Calculated properties

- Zr₃IrN in Cmcm, neutral interstitial boron, simulation box of 30 atoms: r²SCAN largest host-atom relaxation distance 0.281 Å
- BaZrWN₄ in P2₁/m, (100) face, 10.9 Å thin film: HSE12s theoretical lowest direct bandgap 2.388 eV
- ordered Ge₀.₄Si₀.₆C in Imm2, sheet, 2-layer slab: LDA density of states within about 0.2 eV of the Fermi energy 0.141 states/eV per atom
- SrAu₆Ge in R3̄m, (112̄0) face, 17.1 Å thin film: r²SCAN E_vac − E_F 4.80 eV
- NiAuIn2 in P-3m1, (11-20) surface, 4.2 Å film: HSE06 E_vac − E_F 4.19 eV
- BaMgAu₂Ga in I4̄m2: HSE06 (remark: doubtful: it includes the strain energy of another functional's geometry) formation enthalpy -0.59 eV atom⁻¹
- In₂AlAs₃ in P3̄m1, (101̄0) face, 10.2 Å thin film: HSE06 (remark: doubtful: it includes the strain energy of another functional's geometry) surface energy σ 0.49 J m⁻²
- sodium nickelate in Pmmn, (010) face, 11.3 Å thin film: PBEsol E_vac − E_F 4.01 eV
- TiMoCoAl in F-43m: LDA (remark: doubtful) bulk modulus B 176 GPa
- enargite Cu₃AsS₄, iodine-for-sulfur substitution (site 2 of 3), 1 out of 16: PBEsol substitution energy 0.83 eV
- ScHf2Rh4Zn in R-3m, (10-10) surface, 5.2 Å film: PBEsol E_vac − E_F 3.89 eV
- MnRe3Au4Ga8 in Fmm2: PBEsol average bond length from Re to its 12 closest atoms 2.736 Å
- CdInAsS in R3m, (112̄0) face, 6.3 Å thin film: HISS theoretical lowest direct bandgap 2.202 eV
- Ti₇Bi in I4/mmm, scandium-for-titanium substitution (next to 4 Bi and 8 Ti), 1 out of 28: r²SCAN substitution energy -0.37 eV
- MnCu2In in Fm-3m, (110) surface, 8.6 Å film: PBEsol net magnetization 0.96 Bohr magnetons per atom
- Pb₃Sn₂S₃Se₂ in I4mm, (110) face, 8.9 Å thin film: r²SCAN EA 3.41 eV
- LaY₅Ni₄Au₄ in P1: MACE-MPA-0 (machine-learned potential) formation enthalpy -0.66 eV atom⁻¹
- Cu₂HgSnSe₃Te in Cm, neutral selenium monovacancy (site 2 of 2), simulation box of 32 atoms: r²SCAN mean radial shift ⟨Δr⟩ of the defect's first neighbours (negative if inward) 0.381 Å, largest host-atom relaxation distance 0.778 Å
- Ta₃Mo₂Fe in P4/mmm, (110) face, 8.9 Å thin film: TM density of states within about 0.2 eV of the Fermi energy 0.841 states/eV per atom, spin polarisation near the Fermi level 4.87 %, max. atomic spin moment m_s 1.117 μ_B
- caesium hexachloroosmate(IV) in Fm3̄m, (110) face, 10.8 Å thin film: HSE06 net magnetization 0.22 Bohr magnetons per atom
- ZrW₂ in P6₃/mmc: EAM (force field) VRH shear modulus G 96.40 GPa, VRH-averaged elastic modulus E 252.2 GPa, elastic stiffness coefficient c11 351.9 GPa, elastic stiffness coefficient c12 150.6 GPa, elastic stiffness coefficient c13 154.0 GPa, elastic stiffness coefficient c33 347.1 GPa
- CaMgCu in P6̄2m, (101̄0) face, 13.0 Å thin film: HSE06 theoretical energy gap 0.00 eV
- MoIrSi in Pnma, neutral molybdenum-on-iridium antisite defect, relative to the pure elements, supercell of 24 atoms: MACE-MPA-0 (machine-learned potential) defect formation enthalpy ΔH_f 1.17 eV
- Pd₂AgSn in P4/mmm, neutral silver monovacancy, simulation box of 32 atoms: HSE06 density of states within about 0.4 eV of the Fermi energy 0.371 states/eV per atom